Calculated properties

AlBAs2 (R3m), -1% uniaxial strain along [1-100]
functional: PBEsol on HSE06 bands with spin–orbit coupling
electron mobility (directional average, 300 K): 514.8 cm²/(V s)
mean electron mobility transverse to the applied stress at 300 K: 567.8 cm²/(V s)

Ti6O (P-31m), +1% uniaxial strain along [11-20]
functional: DFT-PBEsol
lowest optical-branch frequency at the BZ center (negative for an imaginary mode): 144.1 cm-1

Ir3In2Al (P4/mmm), +3.6% biaxial strain in the (001) plane
functional: DFT-PBEsol
remark: without LO-TO splitting
highest-frequency Γ mode without LO–TO splitting: 344 cm-1

SnCd4Se5 (I-4), +2% biaxial strain in the (001) plane
functional: SG4
volume per atom: 30.1 Å³/atom

AgInGa4TeS3Se4 (Cm)
functional: SevenNet-0 (machine-learned potential)
volume per atom: 26.0 Å³/atom

potassium palladium sulfide K2PdS2 (Cmc21)
functional: r²SCAN+D3(BJ)-ATM
remark: doubtful
directional harmonic mean hole mass ⟨1/m_h*⟩⁻¹: 1.576 m_0

La-Ru-Pd compound La2RuPd (Amm2)
functional: PET-OMat-S (machine-learned potential)
E_f: -0.47 eV atom⁻¹

sodium molybdenum thallium fluoride NaMoTl2F6 (Fm-3m), under biaxial strain of +2% in the (111) plane, other dimensions fixed
functional: r²SCAN+rVV10
maximum local spin moment: 1.969 μ_B
strain energy: 4.407 meV atom⁻¹
average in-plane stress (tensile positive): 2.150 GPa

ScSn3C3N (Pm), on the lattice of GaSn3C3N
functional: DFT-r2SCAN
remark: without LO-TO splitting
highest-frequency Γ mode without LO–TO splitting: 706 cm-1

Hf-Co-Ag compound Hf4CoAg (P4/mmm)
functional: DFT-PBEsol
magnetic moment per atom: 0.06 μB/atom

Mg-Cu-Zn-Ga compound MgCu4Zn2Ga (P4/mmm)
functional: DFT-PBEsol
B_0: 115 GPa

Ge2Sn5Si (Cmm2), +3% biaxial strain in the (001) plane, other dimensions held
functional: GFN1-xTB (tight binding)
remark: doubtful: it relaxed to a cell whose proportions differ from the given one's by over 8%; without LO-TO splitting
highest-frequency Γ mode without LO–TO splitting: 343 cm-1